Simulation summary

zircon-type hafnium silicate, antisite Si on the Hf sublattice next to Ti on the Hf site / PBE0 (remark: the host may rearrange around Si_Hf–Ti_Hf(+2)) / (+2/+1) charge transition level above the VBM 0.83 eV
corundum (alumina), Zr on the Al site / DFT (r2SCAN) / (+1/0) charge transition level above the VBM 5.41 eV / (0/-1) charge transition level above the VBM 6.57 eV
CuZn2GaS4 [I-42m, #121], Fe on the Zn site / r2SCAN with HSE06 band edges (remark: further charges may be stable) / (+1/0) charge transition level above the VBM 0.73 eV / (+1/0) charge transition level below the CBM 1.90 eV / (0/-1) charge transition level above the VBM 2.18 eV / (0/-1) charge transition level below the CBM 0.45 eV
2H-tungsten diselenide, Ga on the W site / hybrid DFT (HSE06) (remark: further charges may be stable) / (0/-1) charge transition level above the VBM 0.59 eV / (0/-1) charge transition level below the CBM 0.93 eV
actinium chloride [P63/m, #176], Cl self-interstitial / r2SCAN+rVV10 with HSE06 band edges (remark: further charges may be stable) / (+1/0) charge transition level above the VBM 1.88 eV / (+1/0) charge transition level below the CBM 4.49 eV / (0/-1) charge transition level above the VBM 3.17 eV / (0/-1) charge transition level below the CBM 3.20 eV
AuAlTe2 [P42/m], Al on Te's site / hybrid DFT (HSE06) (remark: further charges may be stable; From another starting structure this defect rearranged the whole cell, so a lower form exists, its energies are upper limits, and its levels may be wrong) / (-2/-3) charge transition level above the VBM 2.30 eV / (-2/-3) charge transition level below the CBM 0.12 eV
α-aluminum fluoride, Ti on the Al site / hybrid DFT (HSE06) / (+1/0) charge transition level above the VBM 4.80 eV / (+1/0) charge transition level below the CBM 5.72 eV / (0/-1) charge transition level above the VBM 8.52 eV / (0/-1) charge transition level below the CBM 2.00 eV
Mg2HgSe3 [Cc, #9], antisite Hg on the Mg sublattice, Wyck. 4a, frac. coords. 0 0.08 0 / r2SCAN+rVV10 with HSE06 band edges / (+2/0) charge transition level above the VBM 0.18 eV / (+2/0) charge transition level below the CBM 2.02 eV
2H-MoS2 [P63/mmc], F on S's site next to interstitial H / DFT (r2SCAN) / (+2/0) charge transition level above the VBM -0.05 eV / (0/-1) charge transition level above the VBM 0.86 eV
beta-Ga2O3 [C2/m], W on Ga's site, site 4i at 0.34 0 0.19 / hybrid DFT (HSE06) / (+3/+2) charge transition level above the VBM 1.71 eV / (+3/+2) charge transition level below the CBM 2.50 eV / (+2/+1) charge transition level above the VBM 2.84 eV / (+2/+1) charge transition level below the CBM 1.37 eV / (+1/0) charge transition level above the VBM 3.91 eV / (+1/0) charge transition level below the CBM 0.30 eV
4H-SiC [P63mc], Cl on C's site / DFT (r2SCAN) / (+3/+2) charge transition level above the VBM 1.32 eV / (+2/+1) charge transition level above the VBM 1.77 eV / (+1/0) charge transition level above the VBM 2.04 eV / (0/-1) charge transition level above the VBM 2.40 eV
MgHgSi2P4 [I-4, #82], Co on the Mg site / r2SCAN with HSE06 band edges / (+1/0) charge transition level above the VBM 0.30 eV / (+1/0) charge transition level below the CBM 1.90 eV / (0/-1) charge transition level above the VBM 1.50 eV / (0/-1) charge transition level below the CBM 0.70 eV
Ag2InAlSe4 [I-4], Se vacancy / r2SCAN+rVV10 with HSE06 band edges / (+2/0) charge transition level above the VBM 0.40 eV / (+2/0) charge transition level below the CBM 1.21 eV / (0/-1) charge transition level above the VBM 1.50 eV / (0/-1) charge transition level below the CBM 0.11 eV
Al4(P2S6)3 [C2], Br on S's site, site 4c at 0.08 0.02 0.76 / r2SCAN+rVV10 with HSE06 band edges / (+1/0) charge transition level above the VBM 1.92 eV / (+1/0) charge transition level below the CBM 1.29 eV / (0/-1) charge transition level above the VBM 2.07 eV / (0/-1) charge transition level below the CBM 1.13 eV
Ba3Si4P6 [P21/m, #11], vacancy on the P sublattice, 4f position, fractional coordinates 0.29, 0.0, 0.18 / DD-RSH-CAM / (+3/+1) charge transition level above the VBM 0.04 eV / (+3/+1) charge transition level below the CBM 1.10 eV / (+1/0) charge transition level above the VBM 1.13 eV / (+1/0) charge transition level below the CBM 0.00 eV
Al5C3N [P63/mmc, #194], P on the C site, Wyck. 2a, frac. coords. 0 0 0 / r2SCAN with HSE06 band edges / (+1/0) charge transition level above the VBM 2.30 eV / (+1/0) charge transition level below the CBM 0.02 eV